Simulation summary

Ca2PdIrIn (Pmmm), 1 + 1 superlattice by DFT (r2SCAN) => average distance from Pd to its 3 nearest neighbors 2.707 angstrom